DFT results

PET-MAD-S 1.6 (machine-learned potential) predicts that Mg2STe [P3m1] has a single-crystal elastic constant C44 of 15.97 GPa, a Poisson's ratio (Hill) of 0.320, a longitudinal sound speed in the polycrystalline material of 4.697 km/s, a S-wave velocity of the polycrystalline material of 2.416 km/s and an elastic Debye temperature θ_D of 266.1 K. PET-MAD-S 1.6 (machine-learned potential) predicts that Al5Rh4Nb [P4/mmm, No. 123] has a single-crystal elastic constant C44 of 115.0 GPa, a Poisson's ratio (Hill) of 0.259, a longitudinal sound speed in the polycrystalline material of 6.268 km/s, a S-wave velocity of the polycrystalline material of 3.576 km/s and an elastic Debye temperature θ_D of 491.5 K. MACE-MPA-0 (machine-learned potential) predicts that MgCd2Zn2Se5 [R3m] has a single-crystal elastic constant C44 of 13.97 GPa, a Poisson's ratio (Hill) of 0.335, a longitudinal sound speed in the polycrystalline material of 3.784 km/s, a S-wave velocity of the polycrystalline material of 1.886 km/s and an elastic Debye temperature θ_D of 210.2 K. HSE06 predicts that RhLiS2 [P-3m1, No. 164] has a single-crystal elastic constant C44 of 30.39 GPa, a Poisson's ratio (Hill) of 0.269, a longitudinal sound speed in the polycrystalline material of 5.377 km/s, a S-wave velocity of the polycrystalline material of 3.021 km/s and an elastic Debye temperature θ_D of 400.9 K. PET-OMat-S (machine-learned potential) predicts that SnIn2AgSr [I4mm, No. 107] has a single-crystal elastic constant C44 of 19.17 GPa, a Poisson's ratio (Hill) of 0.306, a longitudinal sound speed in the polycrystalline material of 3.149 km/s, a S-wave velocity of the polycrystalline material of 1.665 km/s and an elastic Debye temperature θ_D of 182.8 K. EAM (force field) gives Ag5Pd4 [I4/mmm, No. 139] a single-crystal elastic constant C44 of 57.24 GPa, a Poisson's ratio (Hill) of 0.373, a longitudinal sound speed in the polycrystalline material of 4.093 km/s, a S-wave velocity of the polycrystalline material of 1.839 km/s and an elastic Debye temperature θ_D of 246.0 K. SevenNet-l3i5+D3(BJ) (machine-learned potential) predicts that MoCs2OF5 [I4mm, No. 107] has a single-crystal elastic constant C44 of 4.60 GPa, a Poisson's ratio (Hill) of 0.347, a longitudinal sound speed in the polycrystalline material of 2.215 km/s, a S-wave velocity of the polycrystalline material of 1.071 km/s and an elastic Debye temperature θ_D of 128.6 K. EAM (force field) predicts that AgCu7 [P4/mmm] has a single-crystal elastic constant C44 of 71.66 GPa, a Poisson's ratio (Hill) of 0.348, a longitudinal sound speed in the polycrystalline material of 4.740 km/s, a S-wave velocity of the polycrystalline material of 2.287 km/s and an elastic Debye temperature θ_D of 329.3 K.